Computed values

With DFT (PBE), we obtain for Ag2Te (space group P212121) a formation energy per atom of -0.06 eV/atom. Measurements on Ag2Te (monoclinic, P21/c) find a formation enthalpy of -36 kJ/mol (298 K).
With r2SCAN+rVV10, we obtain for InGaSe2 (space group R3m) a formation energy per atom of -0.64 eV/atom.